wurtzite lithium bromide by r²SCAN+rVV10 => m$_{e}$* 0.42 m_0
Zr6O in P-31m, interstitial N by r²SCAN => binding energy for single-N insertion 4.17 eV, V(host + one N atom) − V(host) 2.0 Å^3, change in total magnetization of the cell upon insertion of one N atom 0.00 Bohr magnetons
CdInPS in Pmn2$_{1}$, #31 by r²SCAN+rVV10 => E$_{f}$ -0.56 eV atom⁻¹
BaGaBi$_{2}$ in I4/mmm, #139, (114) surface plane by r²SCAN+rVV10 => surface energy σ 0.49 J/m2
8H-silicon carbide, Co dopant on a Si site by r²SCAN, against HSE06's band edges => donor level below the CBM 1.30 eV, acceptor charge transition level referenced to the VBM 1.79 eV, trap depth of the deepest defect level, relative to the nearest band edge 1.30 eV, defect emission peak energy 1.08 eV, classical capture barrier 1.09 eV
La$_{2}$Ni$_{2}$Zn in Immm, #71 by GGA-PBEsol => V/N 19.6 A^3/atom
Sc$_{2}$Ni$_{3}$Ga$_{5}$ in Cmc2$_{1}$, #36 by r²SCAN => E$_{f}$ -0.58 eV atom⁻¹
Sr16Ni15FeO48 in Cm by r²SCAN+U (remark: the magnetic order is undecided) => magnetic moment per atom 0.03 μ_B/atom
Mg6SeS5 in C2/m by r²SCAN+rVV10 => magnetic moment per atom 0.00 μ_B/atom
ZrMn6AlSn5 in P-6m2 by r²SCAN => magnetic moment per atom 0.00 μ_B/atom
β-nickel pyroarsenate in C2/m, #12 by r²SCAN+U => magnetic moment per atom 0.00 μ_B/atom
Ba$_{3}$ZnNb$_{2}$O$_{9}$ (barium zinc niobate) in P$\bar{3}$m1, #164 by a fit to the RPA's screening (on r²SCAN's bands) => inverse screening length 1.42 Å⁻¹
Zr$_{3}$Fe$_{4}$Si$_{4}$ in Immm, #71 by r²SCAN => V/N 14.7 A^3/atom
Y$_{3}$Cu$_{2}$Al$_{7}$ in R$\bar{3}$m, #166, (11$\bar{2}$0) surface plane by r²SCAN => surface energy σ 1.47 J/m2
ScNiC$_{2}$ in P4/nmm, #129, neutral C-site vacancy by r²SCAN => net moment change per monovacancy (ΔM$_{vac}$) 0.00 Bohr magnetons
AgTe$_{5}$ in Cmcm, #63 by r²SCAN+D4 => interlayer sliding barrier 7.85 meV/Å², energy barrier for interlayer sliding at the more resistant gap if two exist 7.85 meV/Å²